Simulation summary

With OFR2, we obtain for Ge7Si6C3 (space group R3m, rhombohedral) a density of states N(E) averaged over approximately E_F ± 0.4 eV of 0.132 states/eV per atom.
Calculations on ScRhPtZn (space group F-43m) with DFT-PBEsol (remark: doubtful) yield a density of states N(E) averaged over approximately E_F ± 0.4 eV of 0.377 states/eV per atom.
With r2SCAN+D3(BJ)+SOC, we obtain for potassium incorporated on the strontium sublattice in Sr2AuZn4Ge3 (space group C222, orthorhombic) (on 1 of 6 sublattice sites) a density of states N(E) averaged over approximately E_F ± 0.4 eV of 0.296 states/eV per atom.
With HSE12, we obtain for a neutral Zn-on-La antisite in LaCu2Zn2 (space group I4/mmm) (25-atom cell) a density of states N(E) averaged over approximately E_F ± 0.4 eV of 0.440 states/eV per atom.
With DFT (LDA), we obtain for ZrCoCu2 (space group I4/mmm) a density of states N(E) averaged over approximately E_F ± 0.4 eV of 0.366 states/eV per atom.
Calculations on Ta substituting for Sn (site 1 of 2) in ZrSnS4 (space group P1) (1 in 4) with rVV10 yield a density of states N(E) averaged over approximately E_F ± 0.4 eV of 0.133 states/eV per atom.
Calculations on RuFeP2 (space group Pmc21, orthorhombic) with DFT-r2SCAN yield a density of states N(E) averaged over approximately E_F ± 0.4 eV of 0.343 states/eV per atom, a spin polarisation near the Fermi level of -23.02 % and a highest spin moment of any atom of 0.422 Bohr magnetons.
Calculations on WMoCr (space group P3m1, trigonal) with DFT-PBEsol yield a density of states N(E) averaged over approximately E_F ± 0.4 eV of 0.611 states/eV per atom.
With DFT-PBEsol, we obtain for tin incorporated on the aluminum sublattice in YAu2Al3 (space group P6/mmm, hexagonal) (on 1 of 18 sublattice sites) a density of states N(E) averaged over approximately E_F ± 0.4 eV of 0.305 states/eV per atom.
Calculations on MnIr8 (space group I4/mmm, tetragonal) with DFT-HSE06 yield a density of states N(E) averaged over approximately E_F ± 0.4 eV of 0.566 states/eV per atom, a spin polarisation near the Fermi level of 9.13 % and a highest spin moment of any atom of 3.805 Bohr magnetons.
With BEEF-vdW, we obtain for RuFeCoGa (space group F-43m, cubic) a density of states N(E) averaged over approximately E_F ± 0.4 eV of 0.755 states/eV per atom, a spin polarisation near the Fermi level of 10.95 % and a highest spin moment of any atom of 2.790 Bohr magnetons.
Calculations on zirconium incorporated on the scandium sublattice in LaScNi4 (space group F-43m, cubic) (on 1 of 4 sublattice sites) with vdW-DF2 yield a density of states N(E) averaged over approximately E_F ± 0.4 eV of 0.770 states/eV per atom.
With r2SCAN+SOC, we obtain for La3Pt2Pd2Ge4 (space group Immm, orthorhombic) a density of states N(E) averaged over approximately E_F ± 0.4 eV of 0.610 states/eV per atom.
Calculations on palladium incorporated on the platinum sublattice in Zr3Pt2AuAl3 (space group P31m, trigonal) (on 1 of 6 sublattice sites) with DFT (LDA) yield a density of states N(E) averaged over approximately E_F ± 0.4 eV of 0.552 states/eV per atom.
Calculations on a neutral Al vacancy (site 5 of 5) in Mo2NiAl9 (space group P1) (36-atom cell) with DFT-PBEsol (remark: doubtful: the average over energy may be far from the value at the Fermi level itself, and can even change the other way) yield a density of states N(E) averaged over approximately E_F ± 0.4 eV of 0.566 states/eV per atom.
With HISS, we obtain for iridium incorporated on the cobalt sublattice (site 3 of 3) in CoPd (space group P3m1, trigonal) (16.7% Ir-doped) (remark: doubtful: the cells may be in different spin or electronic states, so their differences needn't come from the stated change) a density of states N(E) averaged over approximately E_F ± 0.4 eV of 0.388 states/eV per atom, a spin polarisation near the Fermi level of -46.57 %, a net spin magnetisation per cell of 13.17 Bohr magnetons and a highest spin moment of any atom of 2.360 Bohr magnetons.
With BEEF-vdW, we obtain for a neutral titanium-site vacancy (site 2 of 3) in Ti5TaN6 (space group C2/m, monoclinic) (36-atom supercell) a density of states N(E) averaged over approximately E_F ± 0.4 eV of 0.405 states/eV per atom.
Calculations on ruthenium incorporated on the tungsten sublattice in WRh3 (space group P63/mmc, hexagonal) (on 1 of 6 sublattice sites) with DFT-HSE06 yield a density of states N(E) averaged over approximately E_F ± 0.4 eV of 0.668 states/eV per atom.
With DFT-PBEsol, we obtain for zinc incorporated on the indium sublattice in Sr2MgIn2 (space group P4/mbm, tetragonal) (on 1 of 12 sublattice sites) (remark: doubtful) a density of states N(E) averaged over approximately E_F ± 0.4 eV of 0.843 states/eV per atom.
With r2SCAN+D3(BJ), we obtain for platinum incorporated on the tantalum sublattice in 2H-tantalum diselenide (on 1 of 8 sublattice sites) (remark: doubtful: the cells may differ in a second way, such as a distortion that only some of them made, so their differences needn't come from the stated change) a density of states N(E) averaged over approximately E_F ± 0.4 eV of 0.398 states/eV per atom.
With optPBE-vdW, we obtain for Au2Ag (space group I4/mmm, tetragonal) (remark: doubtful) a density of states N(E) averaged over approximately E_F ± 0.4 eV of 0.282 states/eV per atom.
With r2SCAN+SOC, we obtain for niobium incorporated on the zirconium sublattice in ZrIrPt2 (space group P4/mmm, tetragonal) (on 1 of 8 sublattice sites) a density of states N(E) averaged over approximately E_F ± 0.4 eV of 0.496 states/eV per atom.
With DFT-HSE06, we obtain for ordered Sn0.3Si0.7 (space group Imm2, orthorhombic) a density of states N(E) averaged over approximately E_F ± 0.4 eV of 0.056 states/eV per atom.
With DFT-r2SCAN, we obtain for tin incorporated on the bismuth sublattice in La2BiO2 (space group I4/mmm, tetragonal) (on 1 of 5 sublattice sites) a density of states N(E) averaged over approximately E_F ± 0.4 eV of 0.195 states/eV per atom.